Simulation summary

We ran DFT-PBEsol on TiAu$_{2}$ (space group I4/mmm, No. 139) (+3.6% shear, axes [100] and [001]) and found that its N(E) within ~0.2 eV of E$_{F}$ is 0.619 states/eV per atom, its mean Fermi velocity ⟨v$_{F}$⟩ is 2.008 10⁵ m/s, its spin polarisation near the Fermi level is 28.64 %, its largest local spin magnetic moment μ$_{spin}$ is 0.219 μB, its elastic strain energy is 5.381 meV per atom and its shear stress component is 2.910 GPa.
We ran AM05 on CdPtSn (space group F-43m) and found that its N(E) within ~0.2 eV of E$_{F}$ is 0.406 states/eV per atom and its mean Fermi velocity ⟨v$_{F}$⟩ is 10.35 10⁵ m/s.